* orthorhombic Sn2Si2CGe3 [Amm2, orthorhombic], pressure: 6 GPa: r2SCAN lowest zone-centre optic mode frequency (negative when imaginary) 41.85 cm⁻¹
* trigonal Ag2TiF6 [P-31m, trigonal]: r2SCAN (remark: without LO-TO splitting) highest-frequency Γ mode without LO–TO splitting 596 cm⁻¹
* trigonal MgSnS2 [P3m1, trigonal]: PBEsol+SOC CBM effective mass 0.36 mₑ
* CsWBr6 [R-3m], +1.5% biaxial strain in the (0001) plane: HSE06 (remark: without LO-TO splitting) highest-frequency Γ mode without LO–TO splitting 231 cm⁻¹
* tetragonal ordered HgS0.2Se0.8 [I-4, tetragonal]: PBEsol formation energy per atom -0.21 eV per atom
* rhombohedral alite (Ca3SiO5), ε_[0001] = -0.5%, uniaxial: r2SCAN mean transverse strain ε_trans 0.106 %
* L12 TiPd3 [Pm-3m, cubic]: r2SCAN (remark: without LO-TO splitting) highest-frequency Γ mode without LO–TO splitting 214 cm⁻¹
* monoclinic CsK2Na2H5 [C2/m, monoclinic]: r2SCAN+D3(BJ) hole effective mass (harmonic mean over directions) 1.587 mₑ
* rhombohedral Sn2AsSe [R-3m, rhombohedral], at the lattice parameters of Sn2AsTe: r2SCAN D(E) averaged from about 0.2 eV below to about 0.2 eV above EF 0.577 states/eV per atom, average band velocity magnitude at EF 6.380 10⁵ m/s, unscreened plasma energy averaged over polarisation directions 5.419 eV, basal-plane Drude plasma energy ħω_p 5.588 eV, intraband plasma energy for polarisation parallel to the c axis 5.065 eV, directionally averaged resistivity–mean free path product 12.37 10⁻¹⁶ Ω m²
* trigonal Ga3AsBi2 [P3m1, trigonal]: optPBE-vdW mean atomic volume 30.6 Å³ per atom
* orthorhombic Pb3O4 [Pbam, orthorhombic]: r2SCAN total (electronic + ionic) dielectric constant 22.8; vs experiment: Pb3O4 (P42/mbc): static permittivity = 17.8
* monoclinic BaCaPtO3 [C2/m, monoclinic]: HSE06 density 7.575 g/cm^3, average nearest-neighbor distance 2.160 Å, unit-cell parameter a 13.19 Å, cell length b 3.959 Å, c lattice constant 7.340 Å, lattice angle β of the conventional cell 105.8 °
* Ta3Ru4Al [Cmmm]: HSE12 (remark: doubtful: the k-mesh, or the interpolation on it, may be too coarse) D(E) averaged from about 0.2 eV below to about 0.2 eV above EF 0.462 states/eV per atom
* orthorhombic K4Na2Li2TeSe3 [Fmm2, orthorhombic]: PET-OMat-S (machine-learned potential) transverse sound velocity vt of the polycrystalline aggregate 2.019 km/s, elastic Debye temperature θD 217.4 K
* rhombohedral MgHg2ZnTe4 [R3m, rhombohedral]: r2SCAN+D3(BJ)-ATM CBM effective mass 0.05 mₑ
* tetragonal K2InH5 [P4/mmm, tetragonal]: HSE06 calculated minimum vertical band gap 2.467 eV, hole effective mass (harmonic mean over directions) 0.733 mₑ
* rhombohedral ZnAl4As4S [R3m, rhombohedral], +0.8% (0001) biaxial strain: AM05 energy difference ΔE with respect to the unstrained lattice 1.288 meV per atom, half-trace of the in-plane stress tensor (compression negative) 1.192 GPa
* ScPtRhIn [F-43m]: r2SCAN mean atomic volume 16.9 Å³ per atom
* triclinic In2AsPSe8 [P1, triclinic]: LDA (remark: doubtful: the gap is so narrow that the bands may be inverted) hole effective mass (harmonic mean over directions) 0.469 mₑ
* tetragonal Ti6CoCuRh4 [I4/mmm, tetragonal]: BEEF-vdW formation energy per atom -0.55 eV per atom
* monoclinic Be2Ge2PBiAs2 [C2, monoclinic]: r2SCAN density 5.481 g/cm^3, average nearest-neighbor distance 2.280 Å, unit-cell parameter a 12.31 Å, cell length b 5.513 Å, c lattice constant 5.520 Å, lattice angle β of the conventional cell 116.6 °
* Ga2AsSb [Cm], +3% uniaxial strain along [100]: LDA mean atomic volume 25.4 Å³ per atom
* monoclinic BeZnTeS [Pm, monoclinic]: SG4 maximum phonon frequency at Γ (simulation cell) 530.2 cm⁻¹, energy relative to the composition-weighted average of BeZnTe2 and BeZnS2 in their Pmn21 forms 78.06 meV per atom
* tetragonal CuInGa4Te8 [P-42m, tetragonal]: r2SCAN mean atomic volume 31.3 Å³ per atom